DFT results

At the optB88-vdW//r²SCAN+rVV10 level, the reaction Hf(NMe2)4 → C8H23HfN4* + H* (by C-H scission; Hf(NMe2)4 = tetrakis(dimethylamido)hafnium) at a full inhibitor layer of p-toluidine (bound by toluidine → C7H8N* + ½ H2; 2.0 per nm²) on clean W(110) (1.48 nm² supercell) (remark: not checked against measurements; an unconfirmed saddle; the inhibitors move aside, over an unknown barrier) shows a transition-state energy relative to the separated reactants of 0.71 eV, a surface reaction barrier starting from the adsorbed state of 1.83 eV and an inhibitor-induced shift in transition-state energy (inhibited minus uninhibited surface, each at its best site) of 3.63 eV. According to r²SCAN on r²SCAN+rVV10 geometries, the reaction Si-O + NH3 → Si-NH2 + H-O of one molecule with one Si-O bond in amorphous phase of Si2N2O (arithmetic mean across 3 typical bonds) (remark: barely checked against measurements; a learned potential made the glass; probably about 0.2 eV too low, to judge by coupled cluster on molecules; at some sites the attacked bond doesn't fully break; at some sites a higher saddle may lie on the way) has an energy of the activated complex relative to the free gas and the bare glass of 3.24 eV. According to r²SCAN on r²SCAN+rVV10 geometries, the reaction Si-N + H2S → Si-SH + H-N of one molecule with one Si-N bond in amorphous phase of Si3N4 (one typical bond, r = 1.65 Å, θ(Si–N–Si) = 129°, nearest neighbors of attacked Si: 4 N, of leaving N: 2 Si) (remark: barely checked against measurements; a learned potential made the glass; other bonds change too; probably about 0.2 eV too low, to judge by coupled cluster on molecules; the highest of 2 saddles; the attacked bond doesn't fully break; the search may have missed a lower form) has an energy of the activated complex relative to the free gas and the bare glass of 5.14 eV and a barrier height from the molecule's lowest-energy configuration adjacent to the bond of 0.70 eV. According to HSE06-D3(BJ)//r²SCAN+rVV10, the reaction O-[C6H15Si]* + Ru(EtCp)2 → O-Ru(EtCp)* + [C6H15Si]EtCp (Ru(EtCp)2 = bis(ethylcyclopentadienyl)ruthenium) at a full inhibitor layer of (tert-butyl)(dimethylamino)dimethylsilane (bound by SiMe2(tBu)(NMe2) + H* → SiC6H15* + C2H7N; 0.7 per nm²) on methyl-terminated amorphous SiO2 with residual OH (2.8 Si-CH3 and 1.4 OH per nm²), a model of SiOCH (1.45 nm² supercell) (remark: not checked against measurements; a structure isn't fully relaxed; from a constrained structure, not a true saddle; one patch of a glass that a learned potential made; the slab may have a lower form) has a transition-state energy relative to the separated reactants of 2.69 eV and a surface reaction barrier starting from the adsorbed state of 3.61 eV. According to rev-vdW-DF2//r²SCAN+rVV10, the reaction [C5H13O2Si]* + Ru(tmm)(CO)3 → [C5H13O2Si]Ru(tmm)(CO)2* + CO (Ru(tmm)(CO)3 = tricarbonyl(trimethylenemethane)ruthenium) at a full inhibitor layer of trimethoxy(propyl)silane (bound by Si(nPr)(OMe)3 + H* → SiC5H13O2* + CH4O; 2.0 per nm²), less one molecule per cell, on amorphous TiO2 with 4.1 OH per nm² (1.46 nm² cell) (remark: not checked against measurements; one patch of a glass that a learned potential made) has a transition-state energy relative to the separated reactants of 1.39 eV, a surface reaction barrier starting from the adsorbed state of 2.07 eV, a reaction energy before product desorption, relative to the separated reactants of 1.01 eV and an overall reaction energy, separated reactants to separated products of 1.12 eV. At the r²SCAN on r²SCAN+rVV10 geometries level, the reaction Ta-O + NH3 → Ta-NH2 + H-O of one molecule with one Ta-O bond in amorphous phase of Ta2O5 (for one representative 2.07 Å Ta–O bond, attacked Ta coordinated by 6 O, leaving O by 3 Ta, at 106° and 106° to the breaking bond) (remark: barely checked against measurements; a learned potential made the glass; other bonds change too; probably about 0.2 eV too low, to judge by coupled cluster on molecules; the search is unsure in glasses with a metal; the attacked bond doesn't fully break; a higher saddle may lie on the way) shows an energy of the activated complex relative to the free gas and the bare glass of 2.03 eV. According to optB88-vdW//r²SCAN+rVV10, the reaction RuO4 → RuO4* (between the inhibitors) at a full inhibitor layer of butylphosphonic acid (bound by BuPO3H2 → PC4H10O3* + ½ H2; 5.7 per nm²), less one molecule per cell, on bare Ru(0001) (1.57 nm² cell) (remark: not checked against measurements; other bonds change too; the reference layer relaxed to a lower form; the top may be a constrained point on the way into the layer) has a transition-state energy relative to the separated reactants of -1.22 eV. At the optB88-vdW//r²SCAN+rVV10 level, the reaction Ru(EtCp)2 → C14H17Ru* + H* (by C-H scission; Ru(EtCp)2 = bis(ethylcyclopentadienyl)ruthenium) at a full inhibitor layer of acetic acid (bound by AcOH + OH* → C2H3O2* + H2O; 5.6 per nm²) on Cu2O(100) model of the Cu native oxide, with 5.6 bridging OH sites per nm² (1.43 nm² supercell) (remark: not checked against measurements; a higher saddle may lie on the way; other bonds change too) shows a transition-state energy relative to the separated reactants of 2.31 eV, a surface reaction barrier starting from the adsorbed state of 3.12 eV and an inhibitor-induced shift in transition-state energy (inhibited minus uninhibited surface, each at its best site) of 1.82 eV. According to optB88-vdW//r²SCAN+rVV10, the reaction Mo(CO)6 → Mo(CO)5* + CO at a full inhibitor layer of butylamine (bound by BuNH2 + OH* → C4H10N* + H2O; 3.6 per nm²), less one molecule per cell, on a-Al2O3 with an OH site density of 7.2 sites/nm² (1.11 nm² supercell) (remark: not checked against measurements; an unconfirmed saddle; one patch of a glass that a learned potential made; the slab has a lower form) has a transition-state energy relative to the separated reactants of 0.26 eV and a surface reaction barrier starting from the adsorbed state of 1.11 eV. According to rev-vdW-DF2//r²SCAN+rVV10, the reaction RuCp2 → C10H9Ru* + H* (by C-H scission, on the surface's metal atoms; RuCp2 = bis(cyclopentadienyl)ruthenium) at a full inhibitor layer of butanal (bound by butanal → C4H7O* + ½ H2; 5.6 per nm²) on bare TiN(100) (1.78 nm² cell) (remark: not checked against measurements; from a constrained structure, not a true saddle) has a transition-state energy relative to the separated reactants of 5.29 eV and an inhibitor-induced shift in transition-state energy (inhibited minus uninhibited surface, each at its best site) of 4.45 eV. At the r²SCAN+rVV10 level, the reaction Hf(NO3)4 → HfN4O12* (with its ring open) at a full inhibitor layer of aniline (bound by aniline → C6H6N* + ½ H2; 5.4 per nm²) on bare Cu(111) (1.48 nm² cell) (remark: not checked against measurements; a surface atom is drawn up, over an unknown barrier; an unconfirmed saddle; its electronic state is in doubt) shows a transition-state energy relative to the separated reactants of 0.96 eV and a surface reaction barrier starting from the adsorbed state of 1.45 eV. At the rev-vdW-DF2//r²SCAN+rVV10 level, the reaction [C5H13O2Si]* + Mo(PhEt)2 → [C5H13O2Si]Mo(PhEt)* + PhEt (Mo(PhEt)2 = bis(ethylbenzene)molybdenum) at a full inhibitor layer of trimethoxy(propyl)silane (bound by Si(nPr)(OMe)3 → SiC5H13O2* + CH2O* + ½ H2; 2.0 per nm²) on clean Mo(110) (1.54 nm² supercell) (remark: not checked against measurements; from a constrained structure, not a true saddle) shows a transition-state energy relative to the separated reactants of 1.10 eV and a surface reaction barrier starting from the adsorbed state of 1.84 eV. According to rev-vdW-DF2//r²SCAN+rVV10, the reaction O-H* + HfCl4 → O-HfCl3* + HCl at a full inhibitor layer of aniline (bound by aniline + OH* → C6H6N* + H2O; 2.7 per nm²), less one molecule per cell, on OH-terminated a-MoO3 (4.1 OH/nm²) as a model for molybdenum native oxide (1.46 nm² supercell) (remark: not checked against measurements; from a constrained structure, not a true saddle; one patch of a glass that a learned potential made) has a transition-state energy relative to the separated reactants of -0.64 eV, a surface reaction barrier starting from the adsorbed state of 0.50 eV and an inhibitor-induced shift in transition-state energy (inhibited minus uninhibited surface, each at its best site) of -0.15 eV. At the optB88-vdW//r²SCAN+rVV10 level, the reaction Hf(NMe2)4 → C8H23HfN4* + H* (by C-H scission; Hf(NMe2)4 = tetrakis(dimethylamido)hafnium) at a full inhibitor layer of aniline (bound by aniline → C6H6N* + H*; 4.5 per nm²), less one molecule per cell, on bare C54-TiSi2(001) (1.57 nm² cell) (remark: not checked against measurements; other bonds change too; the inhibitors move aside, over an unknown barrier; the slab has a lower form) shows a transition-state energy relative to the separated reactants of 0.94 eV, a surface reaction barrier starting from the adsorbed state of 2.14 eV, an inhibitor-induced shift in transition-state energy (inhibited minus uninhibited surface, each at its best site) of 3.24 eV and a reaction energy before product desorption, relative to the separated reactants of 0.40 eV. At the ωB97M-V//r²SCAN+rVV10 level, the reaction [C11H19O2]* + HfCp(NMe2)3 → NMe2* + [C11H19O2]Hf(C5H5)(NMe2)2* (HfCp(NMe2)3 = (cyclopentadienyl)tris(dimethylamido)hafnium) at a full inhibitor layer of 2,2,6,6-tetramethyl-3,5-heptanedione (enol) (bound by Hthd + OH* → C11H19O2* + H2O; 1.7 per nm²), less one molecule per cell, on a-HfO2 with an OH site density of 6.7 sites/nm² (1.19 nm² supercell) (remark: not checked against measurements; from a constrained structure, not a true saddle; one patch of a glass that a learned potential made) shows a transition-state energy relative to the separated reactants of 1.36 eV and a surface reaction barrier starting from the adsorbed state of 2.68 eV. At the rev-vdW-DF2 on r²SCAN+rVV10 geometries level, the reaction B-N + NH3 → B-NH2 + H-N of one molecule with one B-N bond in a-SiBCN containing 8 at.% H (Si28B24N54C8H10 cell) (one bond picked for low E_TS, r = 1.46 Å, attacked B coordination: 1 N + 2 C, leaving N coordination: 1 B + 2 Si at 98°/130° to the bond) (remark: barely checked against measurements; the glass is a bond-switching model; this glass's gap and easiest reactions may be those of defects; probably about 0.2 eV too low, to judge by coupled cluster on molecules; the attacked bond doesn't fully break) shows an energy of the activated complex relative to the free gas and the bare glass of -0.06 eV and a barrier height from the molecule's lowest-energy configuration adjacent to the bond of 1.15 eV.